Simulation summary

* NiCaGe2O6 (space group #15): DFT (r2SCAN) mass per unit volume 4.81 g cm⁻³, formation energy ΔEcp relative to the most competing phases 9 meV atom⁻¹, cohesive energy of the solid 5.22 eV/atom
* Ta2N3 (tantalum nitride) (space group #115): DFT (r2SCAN) mass per unit volume 13.14 g cm⁻³, cohesive energy of the solid 7.30 eV/atom, total DOS at the Fermi energy 0.198 per eV per atom
* ZrNbTe5 (space group Cmcm), no spin: r2SCAN+rVV10 mass per unit volume 6.41 g cm⁻³, cohesive energy of the solid 4.28 eV/atom, total DOS at the Fermi energy 0.258 per eV per atom
* CrMn2Pd intermetallic (space group #139): DFT (r2SCAN) mass per unit volume 7.57 g cm⁻³, formation energy ΔEcp relative to the most competing phases 16 meV atom⁻¹, cohesive energy of the solid 3.77 eV/atom, total DOS at the Fermi energy 0.39 per eV per atom
* bismuth indate (BiInO3) (space group #4): r2SCAN+rVV10 mass per unit volume 8.02 g cm⁻³, cohesive energy of the solid 4.35 eV/atom
* Ag4WTe4 (space group P-1): r2SCAN+rVV10 mass per unit volume 8.70 g cm⁻³, formation energy ΔEcp relative to the most competing phases 43 meV atom⁻¹, cohesive energy of the solid 3.50 eV/atom, total DOS at the Fermi energy 0.03 per eV per atom
* HfSi2N4 (space group #148): r2SCAN+rVV10 mass per unit volume 5.80 g cm⁻³, formation energy ΔEcp relative to the most competing phases 99 meV atom⁻¹, cohesive energy of the solid 6.52 eV/atom
* Ga6B (gallium boride) (space group #193): DFT (r2SCAN) mass per unit volume 5.78 g cm⁻³, formation energy ΔEcp relative to the most competing phases 284 meV atom⁻¹, cohesive energy of the solid 3.03 eV/atom, total DOS at the Fermi energy 0.25 per eV per atom
* Ag2InAs (silver indium arsenide) (space group #25): r2SCAN+rVV10 mass per unit volume 7.46 g cm⁻³, formation energy ΔEcp relative to the most competing phases 134 meV atom⁻¹, cohesive energy of the solid 3.06 eV/atom, total DOS at the Fermi energy 0.22 per eV per atom
* Ga2N (gallium nitride) (space group #17): DFT (r2SCAN) mass per unit volume 6.08 g cm⁻³, formation energy ΔEcp relative to the most competing phases 32 meV atom⁻¹, cohesive energy of the solid 3.89 eV/atom, total DOS at the Fermi energy 0.10 per eV per atom
* Zr6O6N2Se2S (space group #164): r2SCAN+rVV10 mass per unit volume 5.84 g cm⁻³, cohesive energy of the solid 7.01 eV/atom
* Y4MnN5 (yttrium manganese nitride) (space group #129): DFT (r2SCAN) mass per unit volume 5.55 g cm⁻³, cohesive energy of the solid 5.95 eV/atom
* Co2MnSi (cobalt manganese silicide) (space group #44): DFT (r2SCAN) mass per unit volume 7.35 g cm⁻³, formation energy ΔEcp relative to the most competing phases 198 meV atom⁻¹, cohesive energy of the solid 4.63 eV/atom, total DOS at the Fermi energy 0.51 per eV per atom
* La2VO5 (lanthanum vanadium oxide) (space group #62): r2SCAN+U mass per unit volume 5.52 g cm⁻³, formation energy ΔEcp relative to the most competing phases 7 meV atom⁻¹
* MgW2MoN6 (space group Cmcm): DFT (r2SCAN) mass per unit volume 8.04 g cm⁻³, formation energy ΔEcp relative to the most competing phases 439 meV atom⁻¹, cohesive energy of the solid 5.47 eV/atom, total DOS at the Fermi energy 0.59 per eV per atom
* Y2TaS5 (yttrium tantalum sulfide) (space group #147): r2SCAN+rVV10 mass per unit volume 4.61 g cm⁻³, formation energy ΔEcp relative to the most competing phases 59 meV atom⁻¹, cohesive energy of the solid 5.96 eV/atom, total DOS at the Fermi energy 0.22 per eV per atom